DFT results

HSEsol run on Ti2GeSiO8 in C2/m finished: calculated band gap Eg = 2.64 eV